{"formula": "In2SSe2", "sg": "R-3m", "xc": "PET-OMAD-S+D3(BJ) (machine-learned potential)", "isotropic shear modulus μ (Hill approximation) [GPa]": 24.18, "modulus of elasticity (Hill average) [GPa]": 62.19, "elastic stiffness constant C11 [GPa]": 106.8, "elastic stiffness constant C12 [GPa]": 42.91, "elastic stiffness constant C13 [GPa]": 27.01, "elastic stiffness constant C33 [GPa]": 56.49}
{"formula": "calcium oxide (CaO)", "sg": "P6_3/mmc", "xc": "PBEsol", "isotropic shear modulus μ (Hill approximation) [GPa]": 64.39, "modulus of elasticity (Hill average) [GPa]": 161.8, "elastic stiffness constant C11 [GPa]": 203.5, "elastic stiffness constant C12 [GPa]": 77.12, "elastic stiffness constant C13 [GPa]": 32.53, "experimental value": "CaO (Fm-3m): Young's modulus = 181 GPa (polycrystal, 273 K); CaO (cubic, Fm-3m): shear modulus = 81.2 GPa"}
{"formula": "Nb6Al2InC3", "sg": "Cm", "xc": "PET-MAD-S 1.6 (machine-learned potential)", "isotropic shear modulus μ (Hill approximation) [GPa]": 98.31, "modulus of elasticity (Hill average) [GPa]": 247.1, "max. Γ phonon freq. (computed cell) [cm-1]": 618.4, "formation energy referenced to the R3m phases of Nb2InC and Nb2AlC [meV atom⁻¹]": 5.503, "Poisson's ratio (Hill)": 0.257, "aggregate compressional wave velocity VP [km/s]": 6.525}
{"formula": "InGa3Al4As8", "sg": "R3m", "xc": "PET-OMat-S (machine-learned potential)", "isotropic shear modulus μ (Hill approximation) [GPa]": 36.68, "modulus of elasticity (Hill average) [GPa]": 91.71, "elastic stiffness constant C11 [GPa]": 115.8, "elastic stiffness constant C12 [GPa]": 36.84, "elastic stiffness constant C13 [GPa]": 29.92, "elastic stiffness constant C33 [GPa]": 125.7}
{"formula": "Cd6SeTe5", "sg": "R3", "xc": "Stillinger-Weber (force field)", "isotropic shear modulus μ (Hill approximation) [GPa]": 21.34, "modulus of elasticity (Hill average) [GPa]": 55.17, "elastic stiffness constant C11 [GPa]": 74.23, "elastic stiffness constant C12 [GPa]": 31.10, "elastic stiffness constant C13 [GPa]": 27.56, "elastic stiffness constant C33 [GPa]": 77.62}
{"formula": "SiTiN2O", "sg": "I4mm", "xc": "SevenNet-0 (machine-learned potential)", "isotropic shear modulus μ (Hill approximation) [GPa]": 49.51, "modulus of elasticity (Hill average) [GPa]": 136.3, "elastic stiffness constant C11 [GPa]": 237.5, "elastic stiffness constant C12 [GPa]": 208.9, "elastic stiffness constant C13 [GPa]": 123.5, "elastic stiffness constant C33 [GPa]": 271.7}
{"formula": "ordered InP0.6As0.4", "sg": "Imm2", "xc": "PET-MAD-S 1.6+D3(BJ) (machine-learned potential)", "isotropic shear modulus μ (Hill approximation) [GPa]": 27.59, "modulus of elasticity (Hill average) [GPa]": 72.21, "Poisson's ratio (Hill)": 0.309, "Vickers hardness HV from an empirical formula [GPa]": 4.166, "aggregate compressional wave velocity VP [km/s]": 4.402, "transverse acoustic velocity vT in polycrystalline form [km/s]": 2.316}
{"formula": "MgPtZn", "sg": "Pm", "xc": "PET-MAD-S 1.6 (machine-learned potential)", "isotropic shear modulus μ (Hill approximation) [GPa]": 39.93, "modulus of elasticity (Hill average) [GPa]": 106.4, "Poisson's ratio (Hill)": 0.332, "aggregate compressional wave velocity VP [km/s]": 3.928, "transverse acoustic velocity vT in polycrystalline form [km/s]": 1.969, "Debye temperature (elastic) [K]": 264.8}
{"formula": "Ti2MoGa", "sg": "P4/mmm", "xc": "PET-OMAD-S (machine-learned potential)", "isotropic shear modulus μ (Hill approximation) [GPa]": 54.51, "modulus of elasticity (Hill average) [GPa]": 144.8, "elastic stiffness constant C11 [GPa]": 204.6, "elastic stiffness constant C12 [GPa]": 130.0, "elastic stiffness constant C13 [GPa]": 99.04, "elastic stiffness constant C33 [GPa]": 201.8}
{"formula": "ZrRuN", "sg": "P4/nmm", "xc": "MACE-MPA-0 (machine-learned potential)", "isotropic shear modulus μ (Hill approximation) [GPa]": 92.33, "modulus of elasticity (Hill average) [GPa]": 245.6, "elastic stiffness constant C11 [GPa]": 329.3, "elastic stiffness constant C12 [GPa]": 201.2, "elastic stiffness constant C13 [GPa]": 192.2, "elastic stiffness constant C33 [GPa]": 339.2}
{"formula": "MgZrSb", "sg": "P4/nmm", "xc": "PET-OMAD-S (machine-learned potential)", "isotropic shear modulus μ (Hill approximation) [GPa]": 30.97, "modulus of elasticity (Hill average) [GPa]": 80.85, "elastic stiffness constant C11 [GPa]": 93.01, "elastic stiffness constant C12 [GPa]": 59.86, "elastic stiffness constant C13 [GPa]": 42.44, "elastic stiffness constant C33 [GPa]": 153.3}
{"formula": "TlPF6", "sg": "R-3", "xc": "PET-MAD-S 1.6 (machine-learned potential)", "isotropic shear modulus μ (Hill approximation) [GPa]": 8.18, "modulus of elasticity (Hill average) [GPa]": 21.75, "elastic stiffness constant C11 [GPa]": 38.29, "elastic stiffness constant C12 [GPa]": 12.00, "elastic stiffness constant C13 [GPa]": 11.28, "elastic stiffness constant C33 [GPa]": 46.53}
{"formula": "K4AuHCl2", "sg": "P2/m", "xc": "MACE-MPA-0 (machine-learned potential)", "isotropic shear modulus μ (Hill approximation) [GPa]": 7.80, "modulus of elasticity (Hill average) [GPa]": 20.00, "Poisson's ratio (Hill)": 0.282, "aggregate compressional wave velocity VP [km/s]": 3.047, "transverse acoustic velocity vT in polycrystalline form [km/s]": 1.678, "Debye temperature (elastic) [K]": 175.6}
{"formula": "LuCu2GaS4", "sg": "I-4", "xc": "PBEsol", "isotropic shear modulus μ (Hill approximation) [GPa]": 17.75, "modulus of elasticity (Hill average) [GPa]": 49.59, "elastic stiffness constant C11 [GPa]": 93.75, "elastic stiffness constant C12 [GPa]": 69.52, "elastic stiffness constant C13 [GPa]": 72.37}
{"formula": "CaYZn2Ga4", "sg": "Amm2", "xc": "PET-OMat-S (machine-learned potential)", "isotropic shear modulus μ (Hill approximation) [GPa]": 28.35, "modulus of elasticity (Hill average) [GPa]": 73.50, "Poisson's ratio (Hill)": 0.296, "aggregate compressional wave velocity VP [km/s]": 4.128, "transverse acoustic velocity vT in polycrystalline form [km/s]": 2.221, "Debye temperature (elastic) [K]": 274.5}
{"formula": "WPt8", "sg": "I4/mmm", "xc": "PET-OMat-S (machine-learned potential)", "isotropic shear modulus μ (Hill approximation) [GPa]": 78.19, "modulus of elasticity (Hill average) [GPa]": 212.6, "elastic stiffness constant C11 [GPa]": 361.6, "elastic stiffness constant C12 [GPa]": 174.2, "elastic stiffness constant C13 [GPa]": 219.0, "elastic stiffness constant C33 [GPa]": 325.5}